- Sn(OH)Br (P3): r2SCAN+rVV10 volumetric mass density 4.66 g/cm3, formation energy ΔEcp relative to the most competing phases 55 meV per atom, cohesive energy Ec 3.56 eV/atom
- trigonal TlYNbO2 (No. 143): r2SCAN volumetric mass density 7.70 g/cm3, formation energy ΔEcp relative to the most competing phases 156 meV per atom, cohesive energy Ec 5.89 eV/atom, DOS(EF) 0.29 per eV per atom
- monoclinic PdRu2O4 (No. 6): r2SCAN volumetric mass density 7.90 g/cm3, formation energy ΔEcp relative to the most competing phases 50 meV per atom, cohesive energy Ec 4.98 eV/atom, DOS(EF) 0.49 per eV per atom
- LiLa4ScTiO10 (P21): r2SCAN volumetric mass density 5.97 g/cm3, formation energy ΔEcp relative to the most competing phases 23 meV per atom, cohesive energy Ec 6.76 eV/atom
- triclinic Sr3BiO5 (No. 1): r2SCAN volumetric mass density 5.97 g/cm3, formation energy ΔEcp relative to the most competing phases 28 meV per atom, cohesive energy Ec 4.85 eV/atom
- trigonal Fe2AgGe (No. 143): r2SCAN volumetric mass density 8.48 g/cm3, formation energy ΔEcp relative to the most competing phases 36 meV per atom, cohesive energy Ec 4.03 eV/atom, DOS(EF) 0.37 per eV per atom
- orthorhombic MgSi2P2S2 (No. 43): r2SCAN volumetric mass density 2.38 g/cm3, formation energy ΔEcp relative to the most competing phases 24 meV per atom, cohesive energy Ec 4.11 eV/atom
- triclinic Ti2Nb3C (No. 2): r2SCAN volumetric mass density 6.87 g/cm3, formation energy ΔEcp relative to the most competing phases 94 meV per atom, cohesive energy Ec 6.33 eV/atom, DOS(EF) 0.84 per eV per atom
- monoclinic PdSc2O4 (No. 14): r2SCAN volumetric mass density 5.36 g/cm3, formation energy ΔEcp relative to the most competing phases 79 meV per atom, cohesive energy Ec 6.20 eV/atom
- CoMnSe3 (Pmn21): r2SCAN+rVV10 volumetric mass density 6.45 g/cm3, formation energy ΔEcp relative to the most competing phases 38 meV per atom, cohesive energy Ec 3.86 eV/atom, DOS(EF) 0.19 per eV per atom
- trigonal CsTl2Fe3O6 (No. 150): r2SCAN+rVV10 volumetric mass density 6.73 g/cm3, formation energy ΔEcp relative to the most competing phases 23 meV per atom, cohesive energy Ec 4.62 eV/atom
- BiNi2TiO6 (R-3): r2SCAN+U+rVV10 volumetric mass density 6.93 g/cm3, formation energy ΔEcp relative to the most competing phases 34 meV per atom
- orthorhombic Y2BC2H (No. 62): r2SCAN volumetric mass density 4.15 g/cm3, formation energy ΔEcp relative to the most competing phases 50 meV per atom, cohesive energy Ec 5.90 eV/atom
- triclinic V3Fe3Sn4 (No. 1): r2SCAN volumetric mass density 7.56 g/cm3, formation energy ΔEcp relative to the most competing phases 93 meV per atom, cohesive energy Ec 4.11 eV/atom, DOS(EF) 0.54 per eV per atom
- tetragonal CuGa2AsSe2 (No. 119): r2SCAN volumetric mass density 5.45 g/cm3, formation energy ΔEcp relative to the most competing phases 12 meV per atom, cohesive energy Ec 3.44 eV/atom
- monoclinic Hf3PtC2 (No. 11): r2SCAN volumetric mass density 14.33 g/cm3, cohesive energy Ec 7.70 eV/atom, DOS(EF) 0.311 per eV per atom
- LaZnO2 (C2/m): r2SCAN volumetric mass density 5.35 g/cm3, formation energy ΔEcp relative to the most competing phases 196 meV per atom, cohesive energy Ec 5.29 eV/atom, DOS(EF) 0.14 per eV per atom
- AgZn2FeTe4 (I-42m): r2SCAN+rVV10 volumetric mass density 5.81 g/cm3, cohesive energy Ec 2.94 eV/atom
- monoclinic Zr2TiO6 (No. 14): r2SCAN volumetric mass density 5.35 g/cm3, formation energy ΔEcp relative to the most competing phases 15 meV per atom, cohesive energy Ec 7.27 eV/atom
- monoclinic YTi3N5 (No. 12): r2SCAN volumetric mass density 5.18 g/cm3, formation energy ΔEcp relative to the most competing phases 35 meV per atom, cohesive energy Ec 6.43 eV/atom, DOS(EF) 0.05 per eV per atom
- tetragonal Na2Nb2Sb2O (No. 139): r2SCAN volumetric mass density 5.47 g/cm3, formation energy ΔEcp relative to the most competing phases 92 meV per atom, cohesive energy Ec 4.20 eV/atom, DOS(EF) 0.41 per eV per atom
- Y2MoO5 (Immm): r2SCAN volumetric mass density 5.76 g/cm3, formation energy ΔEcp relative to the most competing phases 273 meV per atom, cohesive energy Ec 6.51 eV/atom, DOS(EF) 0.10 per eV per atom
- BaMo2O6 (Pnma): r2SCAN volumetric mass density 6.00 g/cm3, formation energy ΔEcp relative to the most competing phases 59 meV per atom, cohesive energy Ec 5.86 eV/atom, DOS(EF) 0.15 per eV per atom
- tetragonal Cr4Te5 (No. 87): r2SCAN volumetric mass density 6.22 g/cm3, formation energy ΔEcp relative to the most competing phases 80 meV per atom, cohesive energy Ec 3.18 eV/atom, DOS(EF) 0.40 per eV per atom
- orthorhombic LiMgZnCoMn2O8 (No. 31): r2SCAN+U volumetric mass density 4.77 g/cm3, formation energy ΔEcp relative to the most competing phases 11 meV per atom
- monoclinic YCrNbO7 (No. 14): r2SCAN+rVV10 volumetric mass density 4.03 g/cm3, formation energy ΔEcp relative to the most competing phases 43 meV per atom, cohesive energy Ec 6.25 eV/atom
- monoclinic CaLa2IrO6 (No. 14): r2SCAN+rVV10 volumetric mass density 7.40 g/cm3, formation energy ΔEcp relative to the most competing phases 2 meV per atom, cohesive energy Ec 6.39 eV/atom
- Cr3SiTe3 (R-3m): r2SCAN volumetric mass density 6.16 g/cm3, formation energy ΔEcp relative to the most competing phases 542 meV per atom, cohesive energy Ec 3.00 eV/atom, DOS(EF) 0.49 per eV per atom
- Fe2Pd3Si (P4/mmm): r2SCAN volumetric mass density 9.22 g/cm3, formation energy ΔEcp relative to the most competing phases 238 meV per atom, cohesive energy Ec 4.55 eV/atom, DOS(EF) 0.63 per eV per atom
- Hf3Ti4Fe16Cu (P-43m): r2SCAN volumetric mass density 8.58 g/cm3, formation energy ΔEcp relative to the most competing phases 33 meV per atom, cohesive energy Ec 5.02 eV/atom, DOS(EF) 0.45 per eV per atom
- monoclinic YCu3O6 (No. 12): r2SCAN volumetric mass density 5.44 g/cm3, formation energy ΔEcp relative to the most competing phases 77 meV per atom, cohesive energy Ec 4.70 eV/atom
- monoclinic SrSb2Te4 (No. 11): r2SCAN volumetric mass density 5.30 g/cm3, formation energy ΔEcp relative to the most competing phases 29 meV per atom, cohesive energy Ec 2.93 eV/atom